Simulation summary

| compound | symmetry | functional | density of electronic states g(E) within roughly 0.2 eV on either side of the Fermi level [states/eV per atom] | mean Fermi velocity ⟨vF⟩ [10⁵ m/s] |
|---|---|---|---|---|
| Ni2Si | Fm-3m | r2SCAN+rVV10 | 0.660 | 4.382 |